Calculated properties

With PBE, we obtain for the TaGeC2(10-10) surface (space group P6_3mc, No. 186) (8.4 Å thick layer) a workfunction of 4.1 eV.